First-principles data

We ran GFN1-xTB (tight binding) on Ti8C5 in R-3m (+1% biaxial strain in the (11-20) plane) and found that its strain energy is 2.893 meV per atom and its average in-plane stress (σ_xx + σ_yy)/2 (tensile > 0) is 3.550 GPa. When Hf3ZrO8 in Pmm2, orthorhombic (+1.5% biaxial strain in the (010) plane) is calculated with PET-OMat-S+D3(BJ) (machine-learned potential), the strain energy is 4.210 meV per atom and the average in-plane stress (σ_xx + σ_yy)/2 (tensile > 0) is 3.914 GPa.